DFT results

Q: What does RPBE//r²SCAN+rVV10 give for the reaction Al* + F* + Zn(C2H5)2(g) → Al(C2H5)* + ZnF(C2H5)(g) at a top Al atom (originally bonded to 5 F) on α-AlF3(01-12) at its fivefold site (1.92 nm² cell) (remark: not checked against measurements; a state may be metastable)?
A: The reaction energy of the ligand's uptake is 1.65 eV.

Q: What does HSE06-D3(BJ)//r²SCAN+rVV10 give for the reaction In(hfac)2* + F* + Hhfac(g) → In(hfac)3* + HF(g) at a top In atom (originally bonded to 3 O and 3 F) on fluorinated bixbyite In2O3(111), with 3.4 F per nm² (1.78 nm² cell) (remark: not checked against measurements; a state may be metastable)?
A: The reaction energy of the ligand's uptake is 1.01 eV.

Q: What does HSE06-D3(BJ)//r²SCAN+rVV10 give for the reaction Zr* + F* + Hhfac(g) → Zr(hfac)* + HF(g) at a top Zr atom (originally bonded to 6 F) on (100) surface of β-ZrF4 (periodic surface cell, 1.54 nm² in area) (remark: not checked against measurements)?
A: The reaction energy of the ligand's uptake is -0.58 eV.

Q: What does RPBE//r²SCAN+rVV10 give for the reaction ZnBr* + F* + HBr(g) → ZnBr2* + HF(g) at a top Zn atom (originally bonded to 5 F) on (110) ZnF2 (periodic surface cell, 1.65 nm² in area) (remark: not checked against measurements)?
A: The reaction energy of the ligand's uptake is 0.04 eV.

Task: estimate the rev-vdW-DF2//r²SCAN+rVV10 result for the reaction Zn(THF)* + THF(g) → Zn(THF)2* at a top Zn atom (originally bonded to 4 F and 1 O) on fluorinated wurtzite ZnO (10-10) surface with an F coverage of 11.9 nm⁻² (periodic surface cell, 1.34 nm² in area) (remark: not checked against measurements; the surface is metastable, as it has a lower form).
Answer: reaction energy of the ligand's uptake -0.92 eV

Q: What does RPBE//r²SCAN+rVV10 give for the reaction Sn(NMe2)* + F* + Ga(NMe2)3(g) → Sn(NMe2)2* + GaF(NMe2)2(g) at a top Sn atom (originally bonded to 6 F) on (001) SnF4 (periodic surface cell, 1.65 nm² in area) (remark: not checked against measurements; a state may be metastable)?
A: The reaction energy of the ligand's uptake is 0.24 eV.

Task: estimate the r²SCAN+rVV10 result for the reaction Ga* + F* + SiCl4(g) → GaCl* + SiFCl3(g) at a top Ga atom (originally bonded to 3 N and 3 F) on GaN(0001), with three F for every four top Ga atoms (1.40 nm² cell) (remark: not checked against measurements; the polar slab has an unscreened field).
Answer: reaction energy of the ligand's uptake -0.99 eV

Q: What does HSE06-D3(BJ)//r²SCAN+rVV10 give for the reaction Hf* + F* + SiCl4(g) → HfCl* + SiFCl3(g) at the added Hf atom (originally bonded to 6 F) on HfF4(100) with one added HfF4 unit (periodic surface cell, 1.52 nm² in area) (remark: not checked against measurements)?
A: The reaction energy of the ligand's uptake is -0.26 eV.

Task: estimate the HSE06-D3(BJ)//r²SCAN+rVV10 result for the reaction Ga(NMe2)2* + F* + Ga(NMe2)3(g) → Ga(NMe2)3* + GaF(NMe2)2(g) at a top Ga atom (originally bonded to 3 F and 2 O) on fluorinated β-Ga2O3(010), with 11.6 F per nm² (1.37 nm² cell) (remark: not checked against measurements; a state may be metastable; the surface is metastable, as it has a lower form).
Answer: reaction energy of the ligand's uptake -0.14 eV

Task: estimate the rev-vdW-DF2//r²SCAN+rVV10 result for the reaction Ti(CF3COO)* + CF3COOH(g) → Ti(CF3COO)2* + H* (on O) at a top Ti atom (originally bonded to 5 O) on bare rutile-phase TiO2(110) slab (periodic surface cell, 1.15 nm² in area) (remark: not checked against measurements; a state may be metastable; sensitive to the slab's thickness).
Answer: reaction energy of the ligand's uptake -0.80 eV

Q: What does ωB97M-V//r²SCAN+rVV10 give for the reaction Sn(CH3)* + F* + Al(CH3)3(g) → Sn(CH3)2* + AlF(CH3)2(g) at a top Sn atom (originally bonded to 5 O and 1 F) on fluorinated rutile SnO2(110) surface with F coverage of 9.3 nm⁻² (periodic surface cell, 1.29 nm² in area) (remark: not checked against measurements; a state may be metastable; sensitive to the slab's thickness)?
A: The reaction energy of the ligand's uptake is 1.33 eV.

Task: estimate the RPBE//r²SCAN+rVV10 result for the reaction Ga* + PMe3(g) → Ga(PMe3)* at a top Ga atom (originally bonded to 5 F) on GaF3(01-12) surface at its five-coordinated site (periodic surface cell, 2.01 nm² in area) (remark: not checked against measurements).
Answer: reaction energy of the ligand's uptake -1.23 eV

Task: estimate the ωB97M-V//r²SCAN+rVV10 result for the reaction Al(HCOO)* + HCOOH(g) → Al(HCOO)2* + H* (on O) at a top Al atom (originally bonded to 3 O) on bare a-Al2O3 (periodic surface cell, 1.11 nm² in area) (remark: not checked against measurements; one patch of a glass that a learned potential made).
Answer: reaction energy of the ligand's uptake -2.68 eV

Task: estimate the rev-vdW-DF2//r²SCAN+rVV10 result for the reaction Al* + F* + HCOOH(g) → Al(HCOO)* + HF(g) at a top Al atom (originally bonded to 4 F and 2 O) on amorphous AlOF (in a rebuilt form of the surface, 1.39 nm² cell) (remark: not checked against measurements; one site of one small amorphous model).
Answer: reaction energy of the ligand's uptake -0.74 eV

Task: estimate the rev-vdW-DF2//r²SCAN+rVV10 result for the reaction Ni* + Cl* + CH4(g) → Ni(CH3)* + HCl(g) at a top Ni atom (originally bonded to 5 Cl) on (10-14) NiCl2 (periodic surface cell, 1.44 nm² in area) (remark: not checked against measurements; another spin state is close in energy; its electronic state is in doubt).
Answer: reaction energy of the ligand's uptake 2.16 eV

Q: What does HSE06-D3(BJ)//r²SCAN+rVV10 give for the reaction Zr(acac)* + F* + Hacac(g) → Zr(acac)2* + HF(g) at a top Zr atom (originally bonded to already come out onto the surface, 6.4 Å from its site, and has 6 F) on fluorinated (-111) facet of m-ZrO2 carrying 18.0 F per square nanometre (rebuilt surface, 1.33 nm² simulation cell) (remark: not checked against measurements; crowded by its periodic images; includes a rearrangement of the surface; the surface has many rebuilt forms, and lower ones may exist; the surface is metastable, as it has a lower form)?
A: The reaction energy of the ligand's uptake is -0.73 eV.